{"formula": "NaMnAs", "sg": "P4/nmm", "xc": "DFT-r2SCAN", "second-order elastic constant C11 [GPa]": 95.0, "second-order elastic constant C12 [GPa]": 6.3, "second-order elastic constant C13 [GPa]": 22.3, "second-order elastic constant C33 [GPa]": 72.3, "second-order elastic constant C44 [GPa]": 23.6, "second-order elastic constant C66 [GPa]": 28.0}
{"formula": "Ba5GeBi2", "sg": "Pnma", "xc": "r²SCAN+rVV10", "second-order elastic constant C44 [GPa]": 20.9, "second-order elastic constant C55 [GPa]": 13.7, "second-order elastic constant C66 [GPa]": 20.4}
{"formula": "MgFe2O4", "sg": "Imma", "xc": "r²SCAN+U", "second-order elastic constant C11 [GPa]": 309, "second-order elastic constant C12 [GPa]": 105, "second-order elastic constant C13 [GPa]": 138, "second-order elastic constant C22 [GPa]": 300, "second-order elastic constant C23 [GPa]": 146, "second-order elastic constant C33 [GPa]": 269}
{"formula": "ZnSc2GeO6", "sg": "R3", "xc": "DFT-r2SCAN", "second-order elastic constant C15 [GPa]": 0.0}